| Compound | System | Method | Remark | Result |
|---|---|---|---|---|
| w-AlN(0001) capacitor (Mo(110) electrodes, shorted, V = 0) | 8 cation planes thick, bcc Mo strained to fit the film, abrupt single-domain model, polarized from bottom to top, with one N moved from the film's outermost layer into the electrode at the top interface, one per 42 Å², neutral cell | r2SCAN+rVV10 | not checked against measurements | distance from the emptied site to the nearest N (after relaxation) 2.97 Å; distance from the emptied site to the nearest Mo (after relaxation) 2.65 Å; distance from the emptied site to the nearest Al (after relaxation) 1.98 Å; distance from the moved N to the nearest Mo (after relaxation) 2.00 Å |
| w-AlN(0001) capacitor (Al(111) electrodes, shorted, V = 0) | 8 cation planes thick, fcc Al strained to fit the film, abrupt single-domain model, polarized from bottom to top, with one N moved from the film's outermost layer into the electrode at the top interface, one per 58 Å², neutral cell | r2SCAN+rVV10 | not checked against measurements; an electrode reconstructed | distance from the emptied site to the nearest N (after relaxation) 2.98 Å; distance from the emptied site to the nearest Al (after relaxation) 1.80 Å; distance from the moved N to the nearest Al (after relaxation) 1.86 Å |